DFT (r2SCAN) predicts that BeO in P63mc (wurtzite structure, in tension along [10-10], other stresses relaxed) has a length of the most stretched Be–O bond at 0% tensile strain of 1.645 angstrom, a length of the most stretched Be–O bond at 1% tensile strain of 1.654 angstrom, a length of the most stretched Be–O bond at 2.5% tensile strain of 1.670 angstrom, a length of the most stretched Be–O bond at 5% tensile strain of 1.700 angstrom, a length of the most stretched Be–O bond at 7.5% tensile strain of 1.735 angstrom and a length of the most stretched Be–O bond at 10% tensile strain of 1.777 angstrom.